Relaxed structures from a DFT study of Ga on As's site near the interface of Al2O3 on cation-terminated In0.5Ga0.5As(001)

They can include metastable forms and reference structures, such as a clean host or a free molecule. Learned potentials proposed many of the starting structures, and made any amorphous part.

A periodic cell (Al116As95Ga57H4In56O196, charge -1, net moment 1 μB), relaxed in HSE06:
524
Lattice="11.849 11.7451 0 -11.849 11.7451 0 0.4268 0.5867 31.418" pbc="T T T"
In -5.33 5.662 0.036
In -5.338 17.394 0.028
Ga -2.77 3.136 0.076
O -3.978 10.587 0.129
O 7.882 10.603 0.119
In 0.507 11.847 0.095
In -11.343 11.85 0.086
Ga -2.762 14.885 0.081
Ga 2.675 3.325 0.241
Ga 2.697 15.068 0.222
In -0.435 6.621 0.277
In -0.423 18.375 0.27
In -5.696 11.812 0.468
In 6.144 11.8 0.461
Ga 8.975 9.283 0.833
Ga -8.905 9.174 0.855
Ga 2.933 9.166 0.85
Ga -2.88 9.275 0.853
As 4.4 4.75 1.523
As 4.412 16.499 1.523
As -1.569 16.466 1.641
As -1.601 4.72 1.65
As 7.655 13.55 1.659
As -4.185 13.558 1.666
As -4.302 19.222 1.735
As -4.322 7.486 1.783
As 1.55 7.475 1.823
As -10.159 13.426 1.826
As 1.741 13.416 1.812
As 1.566 19.221 1.823
As -1.299 10.779 1.889
As 10.561 10.775 1.879
As -7.402 10.642 2.022
As 4.448 10.621 2.016
In 0.042 3.227 3.106
In -5.895 15.031 3.09
In 0.096 14.97 3.083
In 5.947 15.017 3.081
Ga 3.11 6.089 3.194
Ga 9.034 12.105 3.23
Ga -2.94 17.836 3.23
Ga 3.135 17.845 3.199
Ga -2.95 6.089 3.26
In -5.808 9.027 3.341
In 6.02 8.953 3.285
In 0.097 9.124 3.315
Ga -2.799 12.134 3.261
In 0.102 20.865 3.313
Ga -8.836 12.104 3.4
Ga 3.033 12.09 3.407
As 1.668 4.646 4.62
As 7.653 10.527 4.63
As 1.721 16.383 4.622
As -1.524 1.842 4.713
As -4.312 4.631 4.7
As -7.482 7.618 4.74
As -1.546 7.601 4.683
As 4.358 7.59 4.733
As -4.215 10.628 4.715
As -7.4 13.576 4.705
As -1.477 13.633 4.687
As 4.489 13.551 4.723
As -4.276 16.391 4.668
As -1.518 19.323 4.673
As -10.148 10.546 4.796
As 1.699 10.55 4.798
Ga 3.023 3.239 6.15
In 0.098 6.144 6.112
Ga 8.978 9.06 6.143
In 6.056 11.987 6.129
In 0.143 17.883 6.11
In 0.055 0.31 6.16
Ga -2.909 3.229 6.196
In -5.85 6.149 6.174
In 6.003 6.109 6.151
Ga -2.866 9.113 6.164
Ga 3.047 9.078 6.231
In 0.039 12.064 6.155
Ga -2.905 14.973 6.198
Ga 3.055 14.965 6.171
Ga -8.805 9.084 6.251
In -5.865 12.12 6.253
As 1.678 1.746 7.631
As -1.505 4.696 7.622
As 4.374 4.689 7.626
As -4.249 7.635 7.625
As 1.674 7.584 7.643
As 7.6 7.6 7.614
As -1.482 10.533 7.643
As 10.327 10.545 7.614
As 4.447 10.557 7.639
As 1.683 13.492 7.629
As 7.607 13.462 7.649
As 4.41 16.428 7.645
As -1.46 16.457 7.592
As -7.432 10.557 7.663
Ga -4.079 13.474 7.668
As 1.676 19.34 7.654
In -5.926 14.818 8.97
In 0.075 3.207 9.095
Ga 3.041 6.132 9.101
Ga -2.867 6.168 9.085
In -5.831 9.096 9.127
In 0.083 9.062 9.089
In 6.013 9.059 9.101
Ga -8.827 12.002 9.118
Ga -2.876 11.987 9.123
Ga 3.051 12.019 9.091
Ga 8.978 11.995 9.111
In 0.063 14.946 9.099
In 6.01 14.952 9.099
Ga -2.862 17.86 9.065
Ga 3.049 17.88 9.116
In 0.045 20.8 9.089
As -4.253 16.34 10.466
As -4.23 4.693 10.553
As 1.659 4.689 10.569
As -1.499 7.595 10.586
As 4.434 7.563 10.571
As -10.22 10.528 10.558
As -4.205 10.496 10.614
As 1.675 10.539 10.552
As 7.612 10.519 10.575
As -1.457 13.434 10.607
As -7.476 13.473 10.59
As 4.415 13.489 10.569
As 10.347 13.469 10.579
As 1.663 16.43 10.566
As -1.522 19.317 10.575
As 4.428 19.33 10.578
Ga -2.861 3.23 12.016
Ga 3.014 3.216 12.016
In 6.07 6.082 12.012
Ga 3.022 9.034 11.974
Ga 8.958 9.023 12.036
In -5.796 12.033 12
In 6.048 12.041 12.015
Ga -2.85 14.95 11.981
Ga 3.036 14.972 12.008
Ga 3.003 20.785 11.981
In -5.799 6.148 12.071
In 0.092 6.143 12.08
Ga -2.889 9.014 12.069
In 0.124 11.995 12.091
In 11.924 11.993 12.073
In 0.091 17.884 12.074
As -7.451 10.513 13.361
As 4.409 10.506 13.365
As 1.638 1.802 13.501
As -1.486 4.646 13.55
As 4.423 4.651 13.477
As -1.518 10.486 13.505
As 10.307 10.483 13.502
As -4.22 13.542 13.476
As 7.625 13.546 13.488
As 1.684 13.552 13.51
As -1.493 16.384 13.529
As 4.424 16.406 13.491
As -4.196 7.559 13.608
As 1.672 7.636 13.552
As -4.205 19.289 13.556
As 1.662 19.379 13.554
Ga -8.775 12.01 14.767
Ga 3.097 12.008 14.78
Ga 3.065 6.114 14.934
In -5.864 9.138 14.883
In 5.996 9.113 14.87
Ga -2.859 12.033 14.888
Ga 8.982 12.029 14.9
Ga 3.056 17.863 14.943
In -5.869 14.933 14.983
In 5.98 14.943 14.996
In 0.079 3.219 15.096
Ga -2.825 6.051 15.089
In -0.029 8.996 15.057
In 0.084 14.966 15.077
Ga -2.824 17.799 15.062
In -0.039 20.741 15.052
As -10.257 10.702 16.225
As 1.604 10.703 16.227
As 7.443 10.748 16.305
As -4.398 10.76 16.308
As -7.331 13.225 16.334
As 4.531 13.228 16.346
As 4.508 7.563 16.379
As 4.503 19.316 16.381
As 1.767 4.7 16.488
As -1.477 13.348 16.483
As 10.365 13.342 16.492
As -4.21 16.28 16.523
As 7.639 16.278 16.542
As 1.761 16.444 16.489
As -1.448 7.442 16.682
As -1.456 19.184 16.672
Ga 2.908 9.052 17.415
Ga 2.899 20.799 17.414
Ga -3.088 9.108 17.495
Ga 8.761 9.105 17.495
Ga -8.768 14.656 17.636
Ga 3.08 14.657 17.638
In -5.435 6.448 17.796
In -5.427 18.188 17.794
In 0.416 0.51 18.01
In 0.417 12.258 18.005
Ga -2.977 14.569 18.002
Ga 8.87 14.566 18.012
O 1.543 7.997 18.167
O 1.537 19.743 18.168
In 0.498 6.192 18.295
In -5.752 12.141 18.276
In 6.099 12.137 18.282
In 0.494 17.937 18.294
O -4.461 8.157 18.392
O 7.389 8.155 18.394
O 1.63 2.127 18.593
O 1.631 13.873 18.594
O -3.994 13.241 18.929
O 7.855 13.235 18.935
H -2.207 3.704 19.034
O -7.503 15.081 18.954
O 4.345 15.082 18.956
H -2.211 15.456 19.027
O -9.008 10.017 19.095
O 2.847 10.014 19.096
O -3.077 10.155 19.119
O 8.772 10.154 19.118
O 3.394 6.022 19.522
O 3.393 17.768 19.522
Al 1.384 8.985 19.596
O -7.482 12.449 19.604
O 4.366 12.449 19.608
Al 1.381 20.73 19.598
O -6.095 10.256 19.676
O 5.757 10.258 19.678
O 0.743 4.631 19.763
Al 4.599 4.839 19.797
Al -4.607 9.297 19.755
Al 7.244 9.295 19.756
O 0.741 16.377 19.763
Al 4.598 16.585 19.799
O -5.762 17.577 19.788
O 6.086 17.579 19.79
O -0.307 9.351 19.853
O -0.184 11.776 19.928
O 11.665 11.776 19.932
O -0.31 21.095 19.853
Al 1.18 2.967 20.076
Al -1.633 10.639 20.124
Al 10.215 10.64 20.125
Al -7.78 10.792 20.145
Al 4.07 10.792 20.147
Al 1.18 14.713 20.077
O -0.031 6.967 20.47
O -0.033 18.712 20.469
Al -7.442 13.997 20.579
Al 4.406 13.997 20.581
Al -3.806 13.227 20.748
O -0.349 2.505 20.83
Al 8.042 13.226 20.753
O -0.349 14.25 20.831
O -5.542 13.96 20.902
O 6.306 13.96 20.904
Al 3.128 6.815 21.002
O 2.301 8.324 20.956
Al 3.127 18.56 21.002
O 2.3 20.07 20.956
O 2.63 2.939 21.094
O -2.245 12.237 21.11
O 9.603 12.237 21.113
O 2.629 14.686 21.095
Al 0.487 5.521 21.245
O -4.624 8.211 21.192
O 7.225 8.209 21.193
Al 0.487 17.267 21.245
Al -0.805 8.346 21.34
Al -0.806 20.091 21.34
Al -5.62 6.714 21.356
Al 6.229 6.712 21.355
O -2.225 9.536 21.404
O -7.064 15.772 21.382
O 4.785 15.773 21.384
O -2.227 21.281 21.405
O -3.245 14.845 21.501
O 8.603 14.845 21.502
Al -0.39 12.584 21.611
Al 11.458 12.586 21.615
O -8.626 10.63 21.798
O 3.223 10.63 21.8
Al -1.519 3.287 21.947
O -4.466 11.941 21.925
O 7.381 11.941 21.927
Al -1.519 15.032 21.949
Al -5.104 15.437 21.91
Al 6.743 15.438 21.911
O 2.151 5.666 21.993
O 4.585 6.932 21.984
O 2.15 17.411 21.994
O 4.584 18.678 21.985
O -0.858 4.914 22.232
O -7.506 12.948 22.174
O 4.341 12.949 22.176
O -0.858 16.659 22.232
Al 3.101 4.089 22.438
O -10.57 12.676 22.385
O 1.279 12.676 22.384
Al 3.099 15.834 22.439
O -4.882 17.187 22.353
O 6.966 17.188 22.353
O -1.919 7.394 22.469
Al -3.32 8.553 22.488
O 0.375 9.047 22.528
Al 2.191 9.258 22.469
O -1.919 19.139 22.47
Al -3.321 20.298 22.489
O 0.375 20.793 22.527
Al 2.191 21.003 22.469
Al -5.826 12.843 22.612
Al 6.021 12.844 22.612
Al -2.828 11.496 22.798
Al 9.02 11.496 22.8
Al -8.943 12.119 22.816
Al 2.904 12.119 22.816
O -0.943 11.438 23.002
O 10.905 11.438 23.006
O -0.808 2.336 23.264
O -0.808 14.084 23.268
O -5.283 14.443 23.356
O 6.564 14.444 23.357
Al -1.535 6.035 23.489
Al -1.535 17.78 23.49
O 1.639 3.751 23.609
O 2.918 8.107 23.628
O 1.638 15.496 23.61
O 2.918 19.852 23.629
O 4.187 4.765 23.696
O -3.263 9.964 23.654
O 8.585 9.964 23.656
O 4.187 16.511 23.697
Al 1.063 2.067 23.785
Al 3.837 6.568 23.799
O -4.214 7.693 23.829
O 7.635 7.691 23.83
Al -0.008 10.227 23.808
Al 1.061 13.813 23.785
Al 3.837 18.314 23.8
Al -0.007 21.972 23.808
Al -4.532 5.991 24.037
O -2.96 12.9 23.953
O 8.888 12.903 23.952
Al -4.53 17.734 24.037
O 1.823 10.333 24.062
O 1.823 22.077 24.062
O -2.864 5.184 24.244
O -2.863 16.928 24.245
O -0.067 6.364 24.442
O -5.633 12.211 24.379
O 6.215 12.212 24.379
O -9.02 13.035 24.357
O 2.827 13.036 24.358
O -0.066 18.109 24.442
Al -4.465 13.519 24.587
Al 7.382 13.52 24.587
Al 1.214 5.113 24.725
O 5.302 6.82 24.738
Al 1.214 16.858 24.725
O 5.303 18.566 24.738
Al -1.51 13.443 24.92
Al 10.34 13.444 24.917
Al -3.643 8.95 25.087
Al 8.205 8.948 25.088
Al 2.43 8.98 25.088
Al 2.43 20.725 25.089
O 0.271 1.466 25.235
O 2.657 5.949 25.246
O -0.793 9.568 25.234
O 0.27 13.207 25.235
Al -6.784 16.427 25.244
Al 5.065 16.427 25.244
O -5.023 16.545 25.243
O 6.826 16.546 25.243
O 2.656 17.694 25.246
O -0.793 21.312 25.233
O -5.464 9.559 25.395
O 6.384 9.559 25.393
O -2.345 7.578 25.549
O -2.344 19.322 25.55
Al -3.287 4.155 25.723
Al -0.42 7.778 25.702
Al -3.287 15.899 25.725
Al -0.42 19.523 25.703
O -1.582 3.376 25.803
O -1.582 15.12 25.806
Al -6.424 8.172 25.892
Al 5.424 8.172 25.891
Al -5.729 11.242 25.866
Al 6.119 11.242 25.864
Al -8.122 13.228 25.881
Al 3.726 13.228 25.88
O -3.976 14.272 26.04
O 7.872 14.273 26.04
O -7.204 14.8 25.966
O 4.644 14.8 25.965
O 1.273 8.322 26.207
O 3.754 8.769 26.208
O 1.273 20.067 26.208
O 3.754 20.512 26.209
O 1.06 4.318 26.309
O -2.068 12.262 26.296
O 9.781 12.263 26.291
O 1.06 16.063 26.309
O -7.231 11.836 26.542
O 4.618 11.836 26.54
O -3.225 9.716 26.677
O 8.623 9.716 26.677
Al -1.532 10.521 26.691
Al 10.316 10.522 26.688
Al 0.774 1.062 26.836
Al 0.773 12.805 26.837
O 4.547 5.382 26.903
O 4.548 17.128 26.903
Al 2.641 5.121 27.014
Al 2.642 16.865 27.013
Al -0.396 3.676 27.1
O -0.688 6.583 27.055
Al -2.451 6.673 27.056
O -5.259 7.489 27.084
O 6.592 7.489 27.082
O 0.28 11.188 27.061
O -9.423 13.247 27.119
O 2.425 13.244 27.118
Al -0.395 15.42 27.103
O -0.688 18.324 27.053
Al -2.451 18.416 27.055
O 0.282 22.936 27.057
O -4.863 12.069 27.22
O 6.986 12.068 27.217
O -3.123 5.074 27.256
O -3.124 16.819 27.257
Al -3.361 13.061 27.387
Al 8.488 13.062 27.383
Al 2.63 8.107 27.589
Al 2.631 19.852 27.591
Al -6.981 15.433 27.734
Al 4.867 15.433 27.733
O -0.266 2.076 27.875
O -0.265 13.819 27.877
O 1.943 6.469 27.977
Al -4.195 8.864 28.021
Al 7.656 8.863 28.021
O 1.945 18.213 27.976
Al 5.612 6.356 28.127
Al 5.612 18.102 28.13
O 3.12 3.828 28.203
O -0.999 9.47 28.204
O 3.119 15.571 28.201
O -0.997 21.216 28.197
Al 0.285 6.221 28.45
O 4.189 7.58 28.402
O -5.767 9.723 28.433
O 6.084 9.721 28.433
Al -6.403 12.141 28.358
Al 5.445 12.14 28.354
Al 0.287 17.964 28.447
O 4.189 19.325 28.407
O -2.966 7.492 28.461
O -6.917 13.865 28.47
O 4.931 13.863 28.467
O -3.127 14.453 28.522
O 8.721 14.452 28.521
O -5.59 16.394 28.481
O 6.259 16.394 28.48
O -2.964 19.237 28.461
Al 0.404 10.412 28.605
Al 0.405 22.158 28.601
O -0.072 4.509 28.688
O 1.998 9.538 28.676
Al -3.853 16.004 28.726
Al 7.996 16.005 28.725
O -0.068 16.252 28.691
O 1.999 21.285 28.679
O 9.275 12.106 28.848
Al -8.746 13.717 28.755
Al 3.103 13.714 28.753
O -2.575 12.107 28.858
O -8.108 11.92 29.138
O 3.742 11.918 29.137
Al -1.186 13.112 29.255
Al 10.66 13.113 29.25
Al -6.628 8.583 29.422
Al 5.22 8.581 29.42
Al -1.834 20.244 29.445
Al -1.84 8.498 29.451
O -3.38 9.544 29.487
O 8.472 9.544 29.488
O 6.197 7.13 29.75
O -0.382 7.21 29.677
O -0.033 11.751 29.731
O -0.379 18.956 29.671
O -0.035 23.497 29.726
O -5.651 7.132 29.755
Al -8.791 10.491 29.757
Al 3.058 10.489 29.755
Al -3.754 11.193 29.786
Al 8.095 11.194 29.777
O -5.314 12.05 29.84
O 6.534 12.048 29.834
O 1.733 2.135 29.908
O 1.739 13.877 29.911
Al 0.655 3.541 30.023
Al 0.661 15.284 30.025
O -3.536 4.776 30.443
O -3.537 16.52 30.444
O -0.948 2.68 30.552
O -7.64 9.397 30.577
O 4.205 9.393 30.575
O -0.942 14.424 30.554
H -7.712 14.999 30.685
H 4.165 15.024 30.657
O 1.502 4.65 31.069
O 1.518 16.39 31.067
O -1.411 8.801 31.18
O -9.671 10.789 31.245
O 2.173 10.783 31.24
O -1.39 20.562 31.168
